Relaxed structures from a DFT study of Zn on Hf's site near the interface of amorphous HfO2 on amorphous InGaZnO4

They can include metastable forms and reference structures, such as a clean host or a free molecule. Learned potentials proposed many of the starting structures, and made any amorphous part.

A periodic cell (Ga20Hf39In20O160Zn21, charge -1, net moment 1 μB), relaxed in HSE06:
260
Lattice="11 0 0 0 11 0 0 0 26.3517" pbc="T T T"
O 7.859 0.94 0.069
O 5.964 8.382 0.075
In 1.657 9.275 0.2
O 4.264 5.717 0.419
O 5.127 0.072 0.494
Ga 0.902 4.269 0.745
O 3.362 8.255 0.674
O 10.37 5.524 0.834
In 9.486 2.077 0.869
Zn 5.206 1.996 1
O 0.144 7.926 1.102
Zn 6.968 7.429 1.49
O 7.623 9.679 1.508
O 7.171 5.351 1.637
In 4.816 9.51 1.785
In 9.679 9.499 1.838
In 1.894 0.987 1.924
O 0.737 10.25 1.852
Zn 7.231 0.512 2.035
O 1.811 5.349 2.001
O 0.852 2.83 2.064
O 3.652 2.106 2.235
Ga 8.984 5.45 2.188
In 3.591 6.58 2.191
O 8.754 7.375 2.307
O 6.593 2.364 2.389
Ga 0.613 6.744 2.448
O 9.226 0.824 2.634
O 9.238 3.613 2.621
O 5.34 7.69 2.736
Zn 6.129 4.181 2.809
O 3.203 10.392 2.842
Zn 2.914 3.72 2.936
O 1.939 7.787 3.134
O 5.853 10.786 3.396
O 4.478 4.863 3.466
O 10.441 5.886 3.617
Ga 1.619 9.58 3.561
Zn 4.248 0.877 3.712
Zn 8.102 2.429 3.806
In 0.093 3.831 3.797
O 10.255 9.266 3.91
O 1.202 0.57 4.089
O 7.64 5.948 4.525
In 9.084 7.561 4.488
In 10.171 0.347 4.566
O 1.977 4.004 4.631
In 5.786 7.137 4.69
Ga 6.833 10.34 4.855
O 3.682 6.846 4.953
O 7.256 8.604 4.997
O 6.784 3.224 5.074
O 8.166 0.638 5.23
O 10.215 2.617 5.197
O 3.733 1.653 5.399
O 2.03 9.412 5.431
In 3.617 4.85 5.551
Ga 7.238 4.788 5.889
In 1.994 0.602 6.075
Zn 5.419 2.135 6.062
Ga 2.993 8.022 6.138
O 5.975 0.072 6.332
O 5.624 5.606 6.306
O 9.903 7.487 6.435
O 10.937 10.744 6.482
O 4.719 8.49 6.746
Zn 0.363 8.79 6.728
Ga 10.634 3.045 6.934
Ga 7.729 0.982 7.072
O 0.051 4.756 7.444
O 8.307 4.906 7.398
O 1.793 7.427 7.377
Ga 4.852 10.16 7.48
O 0.989 1.915 7.606
O 3.274 4.527 7.572
Ga 9.747 6.094 7.573
O 6.46 2.239 7.714
Zn 5.554 6.982 7.707
O 3.112 10.731 7.702
O 9.18 2.179 7.758
Zn 1.722 5.62 8.097
O 8.442 10.611 8.076
In 10.382 0.393 8.423
O 7.17 7.324 8.691
O 0.579 9.557 8.821
In 7.797 3.471 8.919
O 5.726 10.437 9.044
Zn 2.033 2.293 9.151
Ga 4.204 4.573 9.247
O 4.496 6.468 9.246
O 10.226 6.687 9.316
In 7.538 9.231 9.275
Ga 2.347 10.033 9.261
Zn 5.502 1.424 9.445
O 3.933 2.728 9.547
O 6.104 4.524 9.982
Ga 10.877 8.349 10.042
O 3.611 8.941 10.006
O 2.375 5.444 10.112
O 2.148 0.511 10.279
O 7.17 1.999 10.296
O 10.088 0.946 10.379
In 6.316 6.642 10.542
Ga 3.141 7.172 10.532
O 8.967 4.002 10.631
O 9.266 9.052 10.591
Ga 9.596 5.724 10.779
O 1.368 2.805 10.942
O 1.367 7.952 11.052
O 6.462 8.816 11.082
Ga 4.897 9.886 11.085
O 5.018 0.711 11.283
In 8.342 0.739 11.381
Zn 0.641 0.72 11.549
In 3.387 1.907 11.565
Ga 1.69 4.463 11.643
O 8.164 6.496 11.605
Zn 6.817 3.435 11.684
O 4.536 6.783 11.849
O 10.97 5.254 11.906
O 3.482 3.977 12.154
In 9.855 3.333 12.527
In 8.604 8.517 12.544
O 0.288 10.039 12.547
O 4.232 9.485 12.779
O 7.969 2.244 12.895
Ga 4.479 5.279 12.871
Ga 1.05 8.411 12.937
O 8.054 10.569 13.008
O 6.201 4.594 13.134
O 10.824 1.676 13.212
O 2.683 1.143 13.35
O 2 6.789 13.414
O 10.394 7.57 13.37
Zn 5.563 8.377 13.482
O 1.17 4.018 13.606
Zn 7.737 5.868 13.73
O 7.244 7.705 13.819
O 9.379 4.717 14.024
Zn 10.365 10.832 13.973
Hf 0.227 5.817 14.155
Zn 3.315 10.433 14.155
Hf 1.491 2.241 14.507
Hf 7.47 1.045 14.635
O 4.275 5.606 14.688
O 1.873 8.971 14.701
O 5.709 2.324 15.059
Hf 3.023 7.247 15.194
O 4.742 8.317 15.3
Hf 5.647 4.295 15.414
O 9.038 10.998 15.366
O 0.732 0.458 15.501
O 8.5 2.46 15.709
O 7.319 5.275 15.717
O 6.147 10.909 15.726
O 1.684 5.793 15.781
O 2.938 2.732 15.878
O 0.179 2.94 16.034
O 10.254 6.05 15.972
O 3.401 10.859 16.06
Hf 9.153 4.38 16.246
Hf 10.056 1.27 16.592
Hf 4.603 1.357 16.561
Hf 1.339 9.84 16.686
O 7.539 8.106 16.817
Hf 5.876 9.105 16.77
O 2.471 7.934 17.075
O 10.884 8.335 17.064
O 5.333 4.181 17.307
Hf 0.764 6.551 17.438
Hf 1.845 3.351 17.572
O 10.528 10.666 17.726
O 10.865 4.351 17.778
O 5.13 7.459 17.88
O 8.256 4.619 18.012
Hf 9.057 8.781 18.033
O 5.93 1.48 18.084
Hf 6.775 6.177 18.176
O 9.314 1.961 18.314
O 3.527 2.254 18.294
O 2.285 10.251 18.34
O 5.102 9.934 18.524
O 7.943 10.389 18.464
O 1.095 1.909 18.626
O 2.144 5.161 18.553
Hf 3.539 8.498 18.991
O 10.582 5.987 19.066
O 8.152 7.273 19.105
Hf 5.324 3.227 19.208
Hf 9.703 3.714 19.417
O 1.597 7.715 19.543
Hf 9.696 0.343 19.628
O 5.787 5.329 19.634
Hf 6.327 0.178 19.743
Hf 2.613 0.808 19.685
O 10.017 9.17 19.821
O 6.943 2.678 20.255
O 4.647 1.257 20.4
Hf 1.267 5.724 20.379
O 0.575 0.159 20.622
O 4.196 7.56 20.635
O 3.019 9.883 20.584
O 0.43 3.94 20.677
O 8.733 4.788 20.715
O 9.752 2.089 20.763
O 4.178 3.792 20.785
Zn 9.148 6.72 20.768
O 8.098 0.074 20.872
Hf 0.723 9.067 20.988
O 2.327 1.954 21.378
O 5.987 9.808 21.407
Hf 4.566 5.695 21.548
O 0.09 6.989 21.6
Hf 0.427 2.114 21.853
Hf 7.568 3.687 21.929
O 2.454 5.875 21.959
O 8.018 7.679 21.978
O 6.364 5.269 22.22
Hf 4.15 9.181 22.247
Hf 4.166 2.302 22.327
Hf 7.909 9.625 22.336
O 2.034 8.62 22.54
O 10.107 9.525 22.505
O 4.067 0.176 22.836
O 6.172 2.453 22.973
O 4.987 7.365 23.105
O 4.069 4.237 23.204
O 8.793 2.647 23.286
O 8.515 5.178 23.276
Hf 1.414 6.925 23.397
O 0.648 0.725 23.459
O 0.468 3.276 23.529
Hf 7.143 6.684 23.569
O 8.484 10.995 23.997
O 7.157 8.747 24.066
O 3.279 2.042 24.309
Hf 10.382 10.351 24.337
Hf 9.77 4.144 24.365
O 10.899 5.969 24.469
O 3.857 9.233 24.512
O 6.101 0.243 24.595
Hf 7.341 1.863 24.566
O 2.821 6.333 24.673
Hf 4.118 0.181 24.874
O 5.767 5.757 24.881
O 0.569 8.559 24.856
Hf 1.244 1.954 25.022
Hf 4.01 4.3 25.172
Hf 4.461 7.372 25.305
O 8.266 6.564 25.451
O 8.287 3.452 25.676
O 5.553 3.057 25.773
Hf 10.068 7.196 25.843
Hf 7.271 9.925 25.753
O 10.773 0.714 25.895
O 9.3 9.218 25.883
O 10.798 3.206 25.996
O 2.269 3.625 26.018
O 2.357 0.338 26.131
Zn 6.935 4.806 26.136

A periodic cell (Ga40Hf79In40O320Zn41), relaxed in HSE06:
520
Lattice="11 11 0 -11 11 0 0 0 26.3517" pbc="T T T"
O 7.974 12.048 0.034
O -4.972 8.351 0.065
O 6.016 8.43 0.073
O -3.119 11.913 0.065
In 1.711 9.322 0.225
In 1.69 20.262 0.209
O 4.302 16.718 0.383
O 4.311 5.729 0.46
O -5.819 11.051 0.465
O 5.203 11.087 0.515
O -7.586 8.253 0.65
Ga 0.891 4.285 0.688
O 3.395 8.268 0.715
O -0.669 16.489 0.722
Ga 0.905 15.285 0.766
In -1.344 2.054 0.91
O -0.587 5.572 0.874
In -1.545 13.097 0.918
Zn -5.754 12.991 0.995
Zn 5.222 13.018 1.045
O 0.191 7.955 1.104
O 0.161 18.909 1.11
Zn 6.998 7.4 1.444
O -3.343 9.685 1.505
O 7.658 9.749 1.509
O -3.817 5.365 1.644
Zn -4.019 7.451 1.555
O -3.8 16.344 1.646
In -6.182 9.527 1.79
In -1.288 9.507 1.848
In 4.874 9.532 1.825
O -10.247 10.257 1.83
O 0.74 2.765 1.941
O 0.765 10.261 1.877
In -9.081 11.995 1.861
In -1.301 20.505 1.856
O 1.828 5.301 1.992
Zn 7.285 11.574 2.042
In 1.904 12.004 1.997
O 1.823 16.408 1.967
Zn -3.748 11.504 2.063
O 0.919 13.884 2.111
Ga -1.978 16.466 2.148
Ga -2.005 5.456 2.201
In 3.61 6.592 2.229
O -7.339 13.132 2.196
In 3.633 17.574 2.176
O -2.214 7.387 2.289
O 3.674 13.1 2.272
O -2.236 18.394 2.302
Ga 0.621 6.715 2.427
O -4.362 13.367 2.376
O 6.631 13.387 2.399
Ga 0.67 17.797 2.495
O -1.75 3.619 2.611
O -1.752 11.816 2.644
O 9.274 11.811 2.645
O -1.735 14.624 2.631
O -5.645 7.716 2.739
O 5.381 7.693 2.732
O -7.786 10.436 2.813
Zn 2.986 3.756 2.909
O 3.223 10.378 2.866
Zn 2.91 14.719 2.945
Zn -4.807 15.183 2.878
Zn 6.176 15.192 2.896
O 1.943 7.756 3.14
O 2.001 18.845 3.121
O -5.146 10.8 3.396
O 5.878 10.806 3.403
O 4.477 15.877 3.438
O 4.521 4.88 3.49
O -0.55 5.88 3.619
Ga -9.365 9.629 3.562
Ga 1.636 9.557 3.573
O -0.537 16.905 3.582
Zn -6.751 11.909 3.705
Zn 4.261 11.864 3.746
In 0.123 3.814 3.755
Zn -2.862 13.437 3.849
Zn 8.143 13.444 3.842
In 0.098 14.854 3.832
O -0.717 9.269 3.914
O -0.712 20.257 3.915
O -9.79 11.591 4.074
O 1.21 11.591 4.109
O -3.361 5.979 4.506
In -1.891 7.568 4.487
O -3.343 16.952 4.548
In -1.912 18.565 4.492
O 2.002 3.989 4.58
In -0.817 11.344 4.585
In 10.18 11.345 4.575
O 1.983 15.058 4.633
In 5.806 7.139 4.693
In -5.204 7.197 4.713
Ga -4.159 10.371 4.86
Ga 6.84 10.351 4.87
O 3.699 17.877 4.932
O 3.697 6.861 4.955
O -3.713 8.64 4.977
O 7.268 8.616 5.001
O 6.761 14.28 5.035
O -4.225 14.257 5.055
O -0.793 2.633 5.168
O -2.828 11.67 5.235
O 8.164 11.664 5.23
O -0.801 13.633 5.21
O 2.039 9.42 5.436
O -8.943 9.451 5.419
O -7.258 12.678 5.391
O 3.727 12.664 5.409
In 3.639 15.885 5.531
In 3.617 4.861 5.554
Ga -3.76 4.826 5.88
Ga -3.762 15.799 5.917
Ga 3.004 8.031 6.148
Ga -7.995 8.051 6.116
In -8.997 11.622 6.068
In 1.995 11.612 6.098
Zn -5.581 13.162 6.075
Zn 5.409 13.167 6.057
O -5.37 5.646 6.298
O -5.023 11.101 6.329
O 5.97 11.082 6.342
O -5.375 16.621 6.317
O -1.091 7.498 6.432
O -1.098 18.479 6.444
O -0.059 10.749 6.491
O -0.059 21.732 6.473
O -6.264 8.522 6.718
Zn 0.371 8.796 6.736
Zn 0.366 19.783 6.735
O 4.717 8.511 6.772
Ga -0.382 3.055 6.915
Ga -0.383 14.049 6.956
Ga -3.282 11.997 7.09
Ga 7.704 11.994 7.079
O 1.804 18.434 7.342
O 0.051 4.762 7.43
O -2.694 4.926 7.383
O 1.793 7.434 7.374
O 0.037 15.766 7.436
O -2.706 15.901 7.433
Ga -6.147 10.187 7.477
Ga 4.844 10.183 7.503
O 3.286 15.519 7.537
O 0.98 1.925 7.572
O 3.273 4.541 7.572
Ga -1.245 6.101 7.563
O 0.974 12.921 7.625
Ga -1.273 17.097 7.597
O -1.836 2.191 7.737
Zn -5.456 7.013 7.706
Zn 5.55 6.994 7.718
O -7.891 10.741 7.701
O 3.103 10.754 7.73
O -4.544 13.263 7.723
O 6.438 13.269 7.697
O -1.83 13.186 7.787
Zn 1.722 16.616 8.036
Zn 1.718 5.631 8.096
O -2.568 10.61 8.067
O 8.417 10.613 8.066
In -0.634 11.39 8.433
In 10.365 11.389 8.391
O 7.168 7.333 8.7
O -3.86 7.352 8.707
O 0.571 9.565 8.824
O 0.57 20.546 8.821
In -3.226 3.494 8.896
O -5.285 10.461 9.043
In -3.218 14.47 8.961
Zn 2.011 2.32 9.126
O 5.707 10.479 9.076
Zn 1.999 13.282 9.186
Ga 4.2 15.59 9.202
O 4.441 17.498 9.209
Ga 4.188 4.584 9.265
O 4.501 6.478 9.269
O -0.802 6.698 9.308
In 7.514 9.245 9.287
In -3.489 9.259 9.293
Ga 2.332 10.047 9.287
Ga -8.663 10.053 9.257
O -0.802 17.665 9.346
Zn -5.535 12.426 9.482
Zn 5.447 12.462 9.472
O -7.087 13.742 9.553
O 3.885 13.765 9.599
O 6.066 15.554 9.942
Ga -0.138 8.348 10.03
O 3.604 8.956 10.018
O -4.905 15.53 10.029
Ga -0.151 19.347 10.043
O 2.373 5.476 10.101
O -7.427 8.971 10.062
O 2.331 16.443 10.054
O -8.897 11.535 10.261
O 2.121 11.519 10.318
O 10.058 11.937 10.332
O -3.866 12.999 10.33
O 7.134 13.027 10.269
O -0.932 11.923 10.393
In -4.745 6.671 10.539
In 6.304 6.651 10.549
Ga 3.141 7.191 10.549
Ga 3.093 18.179 10.5
O -2.065 4.018 10.608
O -1.746 9.054 10.592
O -1.766 20.034 10.591
O -2.064 14.992 10.709
Ga -1.452 5.745 10.771
Ga -1.434 16.718 10.819
O 1.335 2.852 10.893
O 1.355 7.974 11.044
O 1.293 13.805 10.971
O -4.566 8.834 11.101
O 6.416 8.808 11.085
Ga 4.879 9.921 11.098
O 1.327 18.912 11.053
Ga -6.137 9.883 11.158
O -6.064 11.711 11.304
O 4.97 11.753 11.324
In 8.32 11.765 11.342
In -2.662 11.775 11.417
Zn 0.602 0.671 11.509
Ga 1.622 15.501 11.546
Ga 1.664 4.495 11.612
O -2.894 6.505 11.599
Zn 0.6 11.711 11.584
In -7.687 12.931 11.577
In 3.326 12.936 11.625
O -2.863 17.495 11.648
Zn 6.782 14.443 11.662
Zn -4.188 14.457 11.719
O -6.539 6.775 11.803
O -0.048 5.3 11.865
O 4.533 6.789 11.895
O -0.052 16.257 11.965
O 3.452 4.003 12.148
O 3.304 15.006 12.259
In -1.146 3.321 12.466
In -2.416 8.514 12.522
O 0.229 20.984 12.511
O 0.275 10.036 12.589
In -1.163 14.36 12.647
In -2.436 19.517 12.551
O 4.191 9.505 12.785
Ga 4.449 5.275 12.908
Ga 1.028 8.393 12.924
O -6.731 9.516 12.891
O 7.918 10.552 12.904
O 7.915 13.245 12.871
O -3.058 13.258 12.944
Ga 4.387 16.306 12.856
Ga 1.01 19.382 12.939
O -3.019 10.572 13.017
O -0.238 1.611 13.074
O 6.099 15.582 13.089
O -4.825 15.58 13.219
O -0.275 12.622 13.271
O 1.991 6.783 13.387
O -0.631 7.572 13.364
O -8.424 12.195 13.363
O 2.585 12.154 13.398
O 1.975 17.787 13.422
O -0.649 18.563 13.44
Zn 5.506 8.349 13.452
O 1.091 4.002 13.552
Zn -3.348 5.871 13.674
Zn -5.346 8.546 13.663
O 0.942 14.959 13.785
Zn -3.319 16.891 13.775
O -1.696 4.735 13.905
O -3.718 7.735 13.867
O 7.204 7.72 13.86
Zn 10.29 10.821 13.903
Zn -0.685 10.768 14.018
Hf 0.192 5.807 14.107
Zn 3.227 10.414 14.144
O -1.727 15.755 14.133
Zn -7.724 10.541 14.169
Hf 0.22 16.83 14.232
Hf 1.331 2.253 14.54
Hf 7.287 11.988 14.527
Hf -3.58 11.994 14.632
Hf 1.363 13.178 14.584
O 4.235 5.541 14.742
O 1.82 8.934 14.733
O 4.262 16.63 14.684
O 1.892 20.012 14.687
O -5.346 13.237 15.018
O 5.479 13.267 14.973
Hf 2.989 7.228 15.201
O 8.871 10.897 15.235
Hf 3.084 18.331 15.156
O 4.727 8.268 15.301
O -6.174 8.325 15.434
O -2.038 10.923 15.392
Hf -5.405 15.213 15.428
Hf 5.57 15.236 15.357
O -10.412 11.45 15.465
O -0.376 2.832 15.6
O -3.739 5.159 15.609
O 0.634 11.403 15.598
O 1.653 5.789 15.713
O 6.005 10.867 15.683
O 8.135 13.322 15.747
O -4.869 10.861 15.811
O -2.565 13.401 15.769
O 1.732 16.906 15.78
O -0.779 5.918 15.938
O -3.799 16.263 15.929
O 2.647 2.764 15.985
Hf -1.9 4.235 16.038
O 2.798 13.678 15.952
O 3.276 10.791 16.068
O -7.705 10.977 16.088
O -0.681 16.924 16.11
O 0.041 13.899 16.228
Hf -1.873 15.315 16.299
Hf -1.185 1.185 16.459
Hf 4.496 12.278 16.522
Hf -9.636 9.919 16.647
Hf 5.873 9.07 16.745
Hf 1.317 9.726 16.725
Hf -1.053 12.16 16.663
Hf -6.283 12.294 16.653
O -3.387 7.717 16.874
O 7.569 8.091 16.861
Hf -4.925 9.003 16.937
O -0.069 19.341 17.016
O 2.464 7.869 17.108
O -0.13 8.175 17.093
O 2.56 18.967 17.066
O -5.921 14.718 17.234
O 5.387 15.224 17.304
Hf 0.692 6.33 17.397
Hf 0.909 17.638 17.443
O 0.21 4.186 17.616
O 10.505 10.67 17.672
Hf 1.735 14.221 17.666
Hf 2.109 3.348 17.811
O -0.609 10.496 17.784
O -2.559 4.599 17.886
O 5.184 7.437 17.876
O -5.771 7.425 17.999
O 5.842 12.456 18.013
Hf -1.874 19.837 17.992
Hf -4.179 6.005 18.099
Hf -1.925 8.554 18.086
O -0.288 15.323 18.075
O -2.81 15.508 18.079
Hf -4.087 17.239 18.116
O -1.614 1.985 18.245
O -4.882 12.396 18.169
O -3.401 9.922 18.267
O 3.455 13.222 18.322
O -8.819 10.186 18.398
O 2.263 10.176 18.377
O 7.981 10.439 18.42
O -1.785 12.747 18.423
O -7.378 12.999 18.398
O -6.055 9.93 18.487
O 5.113 9.92 18.488
O 2.116 16.047 18.538
O 2.299 5.26 18.614
O 1.011 12.732 18.685
O 1.156 1.944 18.818
O -0.384 16.576 18.803
Hf -7.467 8.429 18.987
Hf 3.601 8.465 18.991
O -2.643 18.228 19.079
Hf -1.015 3.72 19.203
O -2.838 7.079 19.23
Hf -5.457 14.149 19.246
Hf 5.252 14.169 19.152
O -0.369 6.056 19.262
O 1.545 18.564 19.445
O -5.157 16.281 19.471
Hf 9.776 11.391 19.582
Hf -1.625 14.519 19.597
O -5.115 5.188 19.664
O 1.705 7.755 19.684
Hf -4.701 10.95 19.694
Hf -1.132 11.228 19.702
Hf 6.38 11.23 19.714
Hf -8.386 11.718 19.721
Hf 2.633 11.729 19.726
O -0.939 20.188 19.789
O -0.973 8.985 19.9
O 6.878 13.445 20.154
O -3.677 13.977 20.244
Hf 1.399 5.781 20.374
O 4.627 12.211 20.384
Hf 1.269 16.601 20.396
O -2.268 4.658 20.465
O -6.064 12.296 20.496
O -6.822 7.463 20.631
O 4.307 7.545 20.647
O -7.959 9.801 20.59
O 3.1 9.856 20.615
O -10.387 11.139 20.646
O -1.165 2.154 20.678
O 0.55 3.995 20.674
O -2.883 10.918 20.691
O 0.67 11.053 20.68
O 0.389 14.853 20.692
O 8.188 11.105 20.833
O -6.681 14.767 20.756
O 4.194 14.751 20.788
Zn -1.833 17.769 20.843
Hf -1.731 6.55 20.904
O -1.202 12.91 20.876
Hf 0.852 9.032 21.049
O -2.071 15.849 20.966
Hf 0.715 20.049 20.99
O -5.007 9.741 21.429
O 6.062 9.857 21.395
O -8.579 12.941 21.379
O 2.35 12.914 21.404
Hf 4.622 5.676 21.499
O 0.11 17.935 21.523
Hf 4.65 16.631 21.566
Hf -3.42 3.525 21.697
O 0.164 6.99 21.721
Hf 0.497 2.176 21.806
O -3.029 7.735 21.859
Hf 0.471 13.141 21.923
O 2.471 16.779 21.941
O 2.548 5.895 21.991
O -2.935 18.733 22.036
Hf -3.408 14.855 22.112
O -4.486 5.167 22.232
O -4.57 16.465 22.172
Hf -6.833 9.116 22.261
Hf 4.243 9.211 22.28
Hf 7.973 9.693 22.318
Hf -6.754 13.279 22.325
Hf 4.196 13.271 22.331
Hf -3.074 9.675 22.353
O -0.919 9.514 22.52
O 2.051 19.553 22.521
O -0.804 20.513 22.494
O 2.123 8.633 22.597
O -2.068 5.521 22.804
O -6.922 11.142 22.816
O 4.141 11.18 22.875
O 6.234 13.396 22.877
O -4.749 13.493 22.976
O -2.185 2.811 23.137
O -5.939 7.302 23.062
O 4.165 4.245 23.181
O 5.053 7.467 23.202
O 4.162 15.223 23.199
O 0.69 0.779 23.416
O -2.149 13.7 23.359
Hf 1.45 17.869 23.382
O 0.466 3.339 23.476
Hf -3.77 6.651 23.548
Hf 1.546 6.923 23.462
O 0.678 11.713 23.496
O -2.587 16.192 23.53
O 0.511 14.292 23.589
Hf -3.863 17.821 23.658
O 8.592 11.109 23.919
O -2.495 11.015 23.981
O -3.766 8.692 24.059
O 7.222 8.887 24.069
Hf -1.27 4.338 24.269
O -7.673 13.051 24.294
O 3.305 13.055 24.319
Hf -0.54 21.394 24.324
Hf -0.598 10.341 24.36
O -0.111 17.001 24.436
O 0.084 5.974 24.546
O -7.069 9.196 24.468
Hf 7.455 12.898 24.484
Hf -1.182 15.15 24.472
O 3.867 9.277 24.598
O -4.871 11.241 24.561
O 6.167 11.32 24.625
Hf -3.619 12.864 24.598
O 2.872 17.311 24.638
O 2.929 6.29 24.703
O -5.129 5.8 24.876
O 0.623 8.574 24.875
Hf -6.868 11.167 24.85
Hf 4.181 11.216 24.925
O -5.202 16.775 24.91
O 0.614 19.575 24.85
Hf 1.252 2.041 24.956
Hf 1.271 12.916 25.075
Hf 4.044 4.335 25.155
O -2.504 6.33 25.206
Hf 3.981 15.297 25.169
Hf -6.468 7.354 25.295
O -2.795 3.593 25.427
Hf 4.502 7.412 25.384
O -2.757 17.776 25.53
Hf -0.844 7.212 25.839
Hf -3.725 9.919 25.76
Hf 7.325 10.008 25.786
O -5.411 14.065 25.768
O 5.507 14.104 25.829
O -2.683 14.434 25.765
Hf -0.908 18.254 25.833
O -0.138 0.779 25.864
O -0.262 3.303 25.894
O -1.71 9.161 25.851
O -0.198 11.65 25.922
O -1.628 20.326 25.885
O 2.278 3.656 25.978
O -0.178 14.138 26.048
O 2.258 14.64 26.018
O -8.597 11.315 26.101
Zn -4.178 4.714 26.209
O 2.411 11.381 26.182
Zn -4.097 15.755 26.172
